Calculated properties

With a dielectric-dependent hybrid + SOC, we obtain for a Na0.5Ag0.5NbO3/LaGa0.5In0.5O3 heterostructure on KTa0.25Nb0.75O3(001) (remark: this method failed a lab check: barrier for electrons) an electron barrier from the first layer into the second of 2.133 eV. Calculations on the Cr–AlGaAs2 (110) interface with DFT (r2SCAN) yield an interface energy of 1.67 J/m². Calculations on Pm-3m ScAl3(100) on R-3m NaRhO2(10-14) with r2SCAN+rVV10 yield a shortest distance across of 1.85 Å and an interface dipole of 0.35 eV. With r2SCAN+rVV10, we obtain for the Os (0001)–VB (111) (CrB structure) interface a work of separation of 5.60 J/m², a work of adhesion (at most twice the metal's surface energy) of 5.60 J/m², a contact angle of 58 degrees and a spacing of 1.67 Å. With r2SCAN with hybrid band edges, we obtain for a-Si0.7La0.3O1.85 on 4H-SiC (remark: a learned potential made the glass; this method failed a lab check: barrier for electrons) an electron barrier of 2.273 eV. With DFT (r2SCAN), we obtain for the interface between crystalline V3TiN4 and a-Al2O3, with 4.5 interfacial O atoms per nm² (remark: a learned potential made the glass; this method failed its lab check) an effective work function of 5.461 eV. With r2SCAN+rVV10, we obtain for TiO2 (101) [P4_2/mnm] with a cubic LaRu2 (111) overlayer (remark: this method failed a lab check: work of separation) a work of separation of 1.89 J/m². With r2SCAN+rVV10, we obtain for orthorhombic ZrSi2 (021) with a hexagonal V2AlC (0001) overlayer a work of separation of 4.51 J/m², a shortest distance across of 2.33 Å and a contact potential of 0.16 eV. Calculations on SiC (110) [F-43m] with an orthorhombic LaGaO3 (001) overlayer with r2SCAN+rVV10 yield a work of separation of 3.58 J/m², a shortest distance across of 1.68 Å and an interface dipole of -1.26 eV. With a dielectric-dependent hybrid + SOC, we obtain for a PbSn0.75Ti0.25O3/SrHfO3 heterostructure on CaHfO3(001) (remark: this method failed a lab check: barrier for electrons) an electron barrier from the first layer into the second of 1.793 eV. With r2SCAN+rVV10 with HSE06 band edges, we obtain for P41212 SiO2(100) on P-4m2 InGaP2(100) [zincblende (110)] a valence offset (film less substrate) of -3.19 eV and a conduction offset (film less substrate) of 2.58 eV. Calculations on a SiGe (87.5% Ge)/SiGe (75% Ge) heterostructure on Ge(001) with HSE06 + SOC yield an electron barrier from the first layer into the second of -0.095 eV, a hole barrier from the first layer into the second of 0.071 eV, a theoretical first layer's gap of 0.811 eV and a theoretical second layer's gap of 0.788 eV. Calculations on ZrRh3 on GaN(000-1) with DFT (r2SCAN) yield an interface energy of 1.27 J/m². With hybrid DFT (HSE06), we obtain for an yttrium atom replacing titanium at the interface between Ti(0001) and the 4H-SiC(0001) substrate (areal density 3.05 × 10¹⁴ cm⁻²) (remark: the cell has a built-in field; an idealized interface; the same calculation in r2SCAN failed its lab check on Si and Ge) an electron barrier of 1.10 eV and a hole barrier of 2.04 eV. Calculations on Fm-3m HfC(100) on P-3m1 Mg3Sb2(0001) with r2SCAN+rVV10 yield a shortest distance across of 2.13 Å and an interface dipole of 1.46 eV. Calculations on the VSi2–CdZnTe2 (001) interface with DFT (r2SCAN) yield an interface energy of 1.51 J/m². Calculations on the cubic Ta (110)/tetragonal BaTe3 (100) contact with r2SCAN+rVV10 with HSE06 band edges (remark: this method failed a lab check: a barrier's change between two metals on one substrate) yield an electron barrier of 1.07 eV and a hole barrier of 0.31 eV. Calculations on orthorhombic Y3TaO7 (010) with a cubic Nb3Pt (100) overlayer with r2SCAN+rVV10 (remark: this method failed a lab check: work of separation) yield a work of separation of 2.39 J/m². With DFT (r2SCAN), we obtain for the interface between MnV and a-HfO2 (remark: a learned potential made the glass) a work function of the parted electrode of 3.886 eV and a unrelaxed work of separation of 3.399 J/m². Calculations on As_Si at the graded SiO2/Si(001) interface (areal density 1.69 × 10¹⁴ cm⁻²) with hybrid DFT (HSE06) (remark: a nearly equal site gives another shift; energies inside the oxide are probably several eV too high; an idealized interface; this method failed its lab check) yield an energy relative to the main interface site (in place of Si, in the interior of Si) of 0.00 eV, an energy relative to the main interface site (in place of Si, in the second atomic layer of Si) of 0.00 eV and an energy relative to the main interface site (in place of Si, in the interior of SiO2) of 6.33 eV. With r2SCAN+rVV10, we obtain for cubic Al (100) with an orthorhombic CaZrO3 (010) overlayer (remark: this method missed its lab check) a static permittivity of the film's bulk crystal along the normal of 49.4 and an electronic permittivity of the film's bulk crystal along the normal of 4.23. With r2SCAN+rVV10, we obtain for tetragonal BaSrTi2O6 (110) [perovskite (100)] with a tetragonal Cu2WS4 (001) overlayer a work of separation of 0.46 J/m², a shortest distance across of 2.81 Å and an interface dipole of -0.90 eV. Calculations on a-Ga0.9Mg0.1O1.45 on 4H-SiC with dielectric-dependent PBE0 (remark: a learned potential made the glass) yield a theoretical insulator gap of 4.825 eV. With r2SCAN+rVV10, we obtain for Cmcm CaAg(010) on P63/mmc CaIn2P2(10-12) a shortest distance across of 2.47 Å and an interface dipole of -1.94 eV. With r2SCAN with HSE06 band edges, we obtain for the interface between crystalline WZrN2 and a-HfO2 (remark: a learned potential made the glass; doubtful) a hole barrier of 3.458 eV. Calculations on the NbPtSi–Ga2AsP (001) interface with r2SCAN with HSE06 band edges (remark: this method failed its lab check) yield an electron barrier of 1.22 eV and a hole barrier of 0.59 eV. Calculations on ScNiGa2 on InP(110) with DFT (r2SCAN) yield an interface energy of 0.35 J/m². Calculations on orthorhombic NaMgF3 (001) with a cubic RuAl (100) overlayer with r2SCAN+rVV10 (remark: this method failed a lab check: work of separation) yield a work of separation of 0.91 J/m². With r2SCAN+rVV10 with HSE06 band edges, we obtain for the tetragonal MoO2 (101)/cubic AlAs (110) contact (remark: this method failed a lab check: a barrier's change between two metals on one substrate) an electron barrier of 1.27 eV and a hole barrier of 0.71 eV. Calculations on the ZrN–GaN (10-10) interface with r2SCAN with HSE06 band edges (remark: this method failed its lab check) yield an electron barrier of 0.32 eV and a hole barrier of 2.84 eV. Calculations on KTa0.5Nb0.5O3/BiInO3 on KTaO3(001) with a dielectric-dependent hybrid + SOC yield a hole barrier from the first layer into the second of -0.770 eV, a theoretical first layer's gap of 3.299 eV and a theoretical second layer's gap of 3.575 eV. Calculations on cubic CaF2 (111) with a cubic CdF2 (111) overlayer with r2SCAN+rVV10 yield a work of separation of 1.25 J/m², a shortest distance across of 2.32 Å and an interface dipole of 0.19 eV.